Q: What does PBEsol give for Ba<sub>2</sub>TiSnO<sub>6</sub> in Fm-3m (biaxially strained by -2.25% in the (001) plane, cell otherwise fixed)?
A: The E<sub>strained</sub> − E<sub>unstrained</sub> is 18.78 meV/atom and the mean in-plane stress σ<sub>∥</sub> (positive = tensile) is -10.28 GPa.

Task: estimate the AM05 result for a 2D sheet of SnInBiTe<sub>4</sub> (uniaxial Δa/a<sub>0</sub> = +1%, with a the shortest lattice vector).
Answer: E<sub>strained</sub> − E<sub>unstrained</sub> 0.290 meV/atom and 2D uniaxial stress σ (positive in tension) 0.510 N/m

Q: What does r2SCAN+rVV10 give for MoO3 in Cmcm (+1% uniaxial strain along [010])?
A: The E<sub>strained</sub> − E<sub>unstrained</sub> is -0.018 meV/atom and the stress along the uniaxial loading direction (positive for tension) is 0.355 GPa.

Task: estimate the PET-MAD-S 1.6 (machine-learned potential) result for In<sub>4</sub>AlGa<sub>5</sub>As<sub>8</sub>Bi<sub>2</sub> in C2 (applied [010]–[100] shear of +1.5%).
Answer: E<sub>strained</sub> − E<sub>unstrained</sub> 0.704 meV/atom and tangential stress 0.580 GPa

Task: estimate the r²SCAN result for In2Al2PAs3 in Cmm2 (+3% biaxial strain in the (001) plane).
Answer: E<sub>strained</sub> − E<sub>unstrained</sub> 13.35 meV/atom and mean in-plane stress σ<sub>∥</sub> (positive = tensile) 2.794 GPa

Q: What does LDA give for SC16 GaAs in Pa-3 (+2.4% biaxial strain in the (001) plane)?
A: The E<sub>strained</sub> − E<sub>unstrained</sub> is 9.926 meV/atom and the mean in-plane stress σ<sub>∥</sub> (positive = tensile) is 3.071 GPa.

Task: estimate the PET-OMat-S+D3(BJ) (machine-learned potential) result for Hf2CN4 in P-3m1 (+3% biaxial strain in the (0001) plane).
Answer: E<sub>strained</sub> − E<sub>unstrained</sub> 21.71 meV/atom and mean in-plane stress σ<sub>∥</sub> (positive = tensile) 8.935 GPa

Task: estimate the PBEsol result for dolomite CaMgC2O6 in R-3 (+1.6% uniaxial strain along [11-20]).
Answer: E<sub>strained</sub> − E<sub>unstrained</sub> 1.169 meV/atom and stress along the uniaxial loading direction (positive for tension) 2.227 GPa

Task: estimate the r2SCAN+D3(BJ) result for LiH3O2 in C2/m (+1.5% biaxial strain in the (001) plane).
Answer: E<sub>strained</sub> − E<sub>unstrained</sub> 0.039 meV/atom and mean in-plane stress σ<sub>∥</sub> (positive = tensile) 0.798 GPa

Q: What does SevenNet-l3i5 (machine-learned potential) give for AlNbO4 in P21212 (+1% biaxial strain in the (100) plane)?
A: The E<sub>strained</sub> − E<sub>unstrained</sub> is 1.949 meV/atom and the mean in-plane stress σ<sub>∥</sub> (positive = tensile) is 2.951 GPa.

Q: What does rSCAN give for γ-ZrH (biaxially strained by +1.6% in the (001) plane, cell otherwise fixed)?
A: The E<sub>strained</sub> − E<sub>unstrained</sub> is 4.941 meV/atom and the mean in-plane stress σ<sub>∥</sub> (positive = tensile) is 3.914 GPa.

Task: estimate the MEAM (force field) result for Pt<sub>3</sub>Cu<sub>4</sub> in R3m (biaxially strained by +2% in the (0001) plane, cell otherwise fixed).
Answer: E<sub>strained</sub> − E<sub>unstrained</sub> 14.64 meV/atom and mean in-plane stress σ<sub>∥</sub> (positive = tensile) 8.111 GPa

Q: What does PET-OMat-S (machine-learned potential) give for ZnSiO3 in Ibam (-2% uniaxial strain along [001])?
A: The E<sub>strained</sub> − E<sub>unstrained</sub> is 3.049 meV/atom and the stress along the uniaxial loading direction (positive for tension) is -3.326 GPa.

Task: estimate the CHGNet 0.3.0 (machine-learned potential) result for ordered Al<sub>0.5</sub>Ga<sub>1.5</sub>O<sub>3</sub> in R3 (biaxial ε<sub>∥</sub> = +1%, (0001) plane).
Answer: E<sub>strained</sub> − E<sub>unstrained</sub> 2.429 meV/atom and mean in-plane stress σ<sub>∥</sub> (positive = tensile) 3.909 GPa

Task: estimate the SevenNet-l3i5 (machine-learned potential) result for Ce<sub>2</sub>CuRuSi<sub>2</sub> in P-4m2 (biaxial ε<sub>∥</sub> = -1.5%, (001) plane).
Answer: E<sub>strained</sub> − E<sub>unstrained</sub> 3.866 meV/atom and mean in-plane stress σ<sub>∥</sub> (positive = tensile) -2.151 GPa

Task: estimate the MACE-MPA-0 (machine-learned potential) result for In<sub>3</sub>Al<sub>2</sub>GaN<sub>5</sub>As in Cm (-0.5% [010] uniaxial strain).
Answer: E<sub>strained</sub> − E<sub>unstrained</sub> 0.140 meV/atom and stress along the uniaxial loading direction (positive for tension) -0.608 GPa